formula  symmetry  system  method  remark  result
C1 Ge5 Si4  Cm, monoclinic  neutral native Si interstitial (Si_i), cell size N_atoms = 30  BEEF-vdW  -  density of states within about 0.4 eV of the Fermi energy 0.125 states/eV per atom
In9 Ir2 Sr1  P6/mmm, hexagonal  neutral Ir monovacancy (V_Ir), cell size N_atoms = 36  N12  -  density of states within about 0.4 eV of the Fermi energy 0.372 states/eV per atom
Co3 Mo4  P6/mmm, hexagonal  vanadium-for-Mo substitution (14-fold site), with 6.25% vanadium  DFT (PBEsol)  -  density of states within about 0.4 eV of the Fermi energy 1.072 states/eV per atom
Ca2 In1 Zn2  P4/mbm, tetragonal  neutral O interstitial (O_i), cell size N_atoms = 30  r2SCAN+D4  -  density of states within about 0.4 eV of the Fermi energy 0.495 states/eV per atom
MoPd12  Im-3  -  r2SCAN meta-GGA  -  density of states within about 0.4 eV of the Fermi energy 1.126 states/eV per atom
Cr1 N1  I4/m, tetragonal  Co-for-Cr substitution (Co_Cr), site fraction 1/12  r2SCAN meta-GGA  -  density of states within about 0.4 eV of the Fermi energy 0.653 states/eV per atom
Ba2Au3AgGa4  P-4m2  neutral Ba vacancy, 30-atom cell  r2SCAN meta-GGA  -  density of states within about 0.4 eV of the Fermi energy 0.498 states/eV per atom
Mo13 Nb3  Amm2, orthorhombic  Re-for-Mo substitution (Re_Mo) (site 6 of 7), site fraction 1/26  HSE06 hybrid DFT  -  density of states within about 0.4 eV of the Fermi energy 0.418 states/eV per atom
Al5 Ca1 Rh1  P4/mmm, tetragonal  La-for-Ca substitution (La_Ca), site fraction 1/4  DFT (PBEsol)  -  density of states within about 0.4 eV of the Fermi energy 0.324 states/eV per atom
Ca3 O12 Sb1 Ti5  Cm, monoclinic  small pair separation  DFT (PBEsol)  -  density of states within about 0.4 eV of the Fermi energy 0.346 states/eV per atom; energy change ΔE on forming the pair from isolated defects -1.149 eV
Bi2 Na1  Fd-3m, cubic  -  DFT (PBEsol)  doubtful  density of states within about 0.4 eV of the Fermi energy 0.294 states/eV per atom
C2 Ga1 Se1 Ti4  P-6m2, hexagonal  -  HSE06 hybrid DFT  -  density of states within about 0.4 eV of the Fermi energy 0.231 states/eV per atom
Al8 C3 N4  R-3m, rhombohedral  H-for-N substitution (H_N) (site 2 of 2), site fraction 1/12  HSE12s  -  density of states within about 0.4 eV of the Fermi energy 0.062 states/eV per atom
Ag4Zn5  I4/mmm  -  DFT (PBEsol)  -  density of states within about 0.4 eV of the Fermi energy 0.240 states/eV per atom
fluorite-type AuAl2  -  Sn-for-Au substitution (Sn_Au), with 12.5% tin  r2SCAN meta-GGA  -  density of states within about 0.4 eV of the Fermi energy 0.220 states/eV per atom
Ag1 Cu1 In4  Fmmm, orthorhombic  Pd-for-Cu substitution (Pd_Cu), site fraction 1/4  HSE03  -  density of states within about 0.4 eV of the Fermi energy 0.344 states/eV per atom
Co1 Pd1 Zn6  P4/mmm, tetragonal  -  DFT (PBEsol)  -  density of states within about 0.4 eV of the Fermi energy 0.511 states/eV per atom
LiRuO3  C2/m  N substituting for O (site 2 of 2), 16.7% N  DFT (PBEsol)  -  density of states within about 0.4 eV of the Fermi energy 0.469 states/eV per atom
S8 Sc6 Zr1  Fm-3m, cubic  neutral Zr on the Sc site (Zr_Sc), cell size N_atoms = 30  DFT (PBEsol)  -  density of states within about 0.4 eV of the Fermi energy 0.473 states/eV per atom
C7 Nb3 Ta4  R-3m, rhombohedral  Ti-for-Ta substitution (Ti_Ta) (site 1 of 2), with 25% titanium  HSE06 hybrid DFT  -  density of states within about 0.4 eV of the Fermi energy 0.254 states/eV per atom
Sc1 Te1  P4/nmm, tetragonal  -  DFT (PBEsol)  -  density of states within about 0.4 eV of the Fermi energy 0.675 states/eV per atom
Ag1 La1 Li2 Y2  I4mm, tetragonal  -  rSCAN  -  density of states within about 0.4 eV of the Fermi energy 1.017 states/eV per atom
C1 N4 Nb3 Ta2  P-6m2, hexagonal  Mo-for-Nb substitution (Mo_Nb) (site 2 of 2), site fraction 1/12  DFT (PBEsol)  -  density of states within about 0.4 eV of the Fermi energy 0.261 states/eV per atom
fluorite-type VH2  -  W-for-vanadium substitution (W_V), site fraction 1/16  AM05  -  density of states within about 0.4 eV of the Fermi energy 0.509 states/eV per atom